First-principles data

## trigonal CrZnTeO6 (space group P-31c)
r²SCAN and HSE06 results
highest polar longitudinal optical phonon frequency: 734 cm-1